Simulation summary

crystal, case, method, remark, result
pristine Ag(111), "surface Ag atom (bonded to 9 Ag, and to Ti of the adsorbate; level with the adsorbate-free surface's top heavy atom; one of 2 alike) beside the adsorbed product of the step TiCl4 → TiCl3* + Cl*, coverage 0.87 × 10¹⁴ cm⁻²", r2SCAN+rVV10, the product may have lower forms, minimum bond distance r_min(Ag–Ag) 2.85 Å; largest bonded Ag–Ag distance 2.92 Å; Ag(surface)-Ti(adsorbate) bond distance 3.27 Å
N_O defect near the interface between amorphous HfO2 and the amorphous In3GaZn2O8 beneath it, "a-HfO2 side, 0.5 Å from interface 1, local coordination 2 Hf + 1 In + 1 Zn", hybrid DFT (HSE06), one site in one model; includes a wider rearrangement of the stack; not converged with the cell's size; this method missed its lab check, thermodynamic transition level ε(+5/+4) relative to the valence band maximum of amorphous In3GaZn2O8 1.14 eV; trap level (+5/+4) below EC of a-In3GaZn2O8 1.12 eV; thermodynamic transition level ε(+5/+4) relative to the valence band maximum of amorphous HfO2 1.56 eV; trap level (+5/+4) below EC of a-HfO2 3.99 eV; thermodynamic transition level ε(+4/-1) relative to the valence band maximum of amorphous In3GaZn2O8 1.40 eV; trap level (+4/-1) below EC of a-In3GaZn2O8 0.87 eV